{"compound": "glassy Si-Y-O-N (cation ratio Si:Y = 69:31, N/(N+O) = 0.2)", "method": "r2SCAN+rVV10", "remark": "a learned potential made the glass", "vibrational specific heat (harmonic, T = 100 K) [J/(g K)]": 0.214, "vibrational specific heat (harmonic, T = 150 K) [J/(g K)]": 0.335, "vibrational specific heat (harmonic, T = 200 K) [J/(g K)]": 0.435, "vibrational specific heat (harmonic, T = 250 K) [J/(g K)]": 0.517, "vibrational specific heat (harmonic, T = 300 K) [J/(g K)]": 0.583, "vibrational specific heat (harmonic, T = 400 K) [J/(g K)]": 0.681}